First-principles data

[DFT (r2SCAN)] ScFe3Al2 (C2/m): density = 5.24 g/cm^3, decomposition energy (negative if stable) = 180 meV/atom, E_coh = 4.32 eV per atom, electronic density of states at the Fermi level N(EF) = 0.57 per eV per atom
[DFT (r2SCAN)] Cr2Mn3H5 (P-3m1): enthalpy of formation = 0.0 eV per atom
[PBEsol+DMFT at 600 K with a fixed double counting] Ni2Pd7Te (C2/m), double counting: fixed, bands: pbesol, kelvin: 600: DMFT magnetic-ion character of the band-edge states (lesser of the two edge values, 0 if there is no gap or a broad band defines it) = 0.00 %
[r2SCAN+U+rVV10] FeReF7 (P-1): maximum local magnetic moment = 4.05 μB, volume magnetization μ0M = 0.00 T, min(E_non-FM) − EFM = -96 meV per magnetic atom
[hybrid DFT (HSE06)] NaCaBiO4 (Imma): calculated band gap = 2.6 eV
[r2SCAN+rVV10] Ga2SiTe5 (C2/m): enthalpy of formation = -0.2 eV per atom
[r2SCAN+U] LiFe3Mo2O8 (C2/m): density = 5.30 g/cm^3, decomposition energy (negative if stable) = 15 meV/atom
[DFT (PBEsol)] Mn2CuBe7Al2 (R-3m): enthalpy of formation = -0.2 eV per atom
[DFT (r2SCAN)] GaGe2Sb (R3m): modulus of elasticity in shear = 41 GPa, E-modulus = 99 GPa
[r2SCAN+rVV10] PdCrSe3 (P3) (remark: the magnetic order is undecided): net magnetic moment μ = 0.6 μB/atom
[DFT (r2SCAN)] BaAu2NbS4 (P-1): density = 6.30 g/cm^3, decomposition energy (negative if stable) = 54 meV/atom, E_coh = 4.49 eV per atom
[r2SCAN+rVV10] CoTi3Se6S2 (C2/m): modulus of elasticity in shear = 20 GPa, E-modulus = 51 GPa
[r2SCAN+rVV10] BNO4 (Pbcm), (010) face: E_vac − E_VBM = 8.7 eV
[r2SCAN+U+rVV10] LaCoGeO5 (Pbam), nonmagnetic calculation: density = 6.37 g/cm^3
[r2SCAN+rVV10] Y2PtSe5 (Pbam): enthalpy of formation = -1.5 eV per atom
[DFT-LDA] Dy2ScGe2 (P4/mbm), compare: mixture (remark: 4f levels left out): LDA equilibrium volume = 21.28 Å³/atom, E_f (LDA) = -0.899 eV per atom
[DFT (r2SCAN)] MgFe2Ni3Sb3 (I-4m2): density = 7.32 g/cm^3, decomposition energy (negative if stable) = 57 meV/atom, E_coh = 3.83 eV per atom, electronic density of states at the Fermi level N(EF) = 0.25 per eV per atom
[DFT (r2SCAN)] BaSnRuO5 (Pbam): density = 6.14 g/cm^3, decomposition energy (negative if stable) = 147 meV/atom, E_coh = 5.06 eV per atom
[DFT (r2SCAN)] Sr2Sc2Se5 (P-1): density = 4.59 g/cm^3, E_coh = 4.80 eV per atom
[DFT (r2SCAN)] Mn3Fe (Immm): enthalpy of formation = 0.0 eV per atom
[r2SCAN+rVV10] Mn2Rh2S5 (P3m1): cell volume per atom = 17 Å³/atom
[DFT (r2SCAN)] Nb2MnCoSi2 (P-62m): enthalpy of formation = -0.6 eV per atom
[DFT (r2SCAN)] Mn3Zn2Ge5 (Cmcm): maximum local magnetic moment = 3.62 μB, volume magnetization μ0M = 0.00 T, absolute spin polarisation at the Fermi level = 7 %, min(E_non-FM) − EFM = -76 meV per magnetic atom
[r2SCAN+rVV10] PtO(NO3)2 (Cmme): cell volume per atom = 12 Å³/atom
[DFT (r2SCAN)] NiPd2Zn (I4/mmm): enthalpy of formation = -0.3 eV per atom
[r2SCAN+rVV10] Ca2PbTe3 (I4/mmm): cell volume per atom = 33 Å³/atom
[r2SCAN+U+rVV10] MnSnVO6 (P2/c): enthalpy of formation = -2.1 eV per atom
[r2SCAN+rVV10] MoMnSb2 (P-3m1): density = 7.29 g/cm^3, decomposition energy (negative if stable) = 69 meV/atom, E_coh = 3.82 eV per atom, electronic density of states at the Fermi level N(EF) = 0.36 per eV per atom
[hybrid DFT (HSE06)] LiFe(O2)2 (P42/n): calculated band gap = 3.2 eV
[DFT (r2SCAN)] MgNiTi4N6 (C2/m): density = 4.87 g/cm^3, decomposition energy (negative if stable) = 58 meV/atom, E_coh = 5.94 eV per atom, electronic density of states at the Fermi level N(EF) = 0.24 per eV per atom
[r2SCAN+rVV10] Lu3RhO6 (P21/c), (100) face: specific surface energy = 1.9 J/m^2
[DFT (r2SCAN)] Mn4CoGa (P42/mmc): bulk elastic modulus = 105 GPa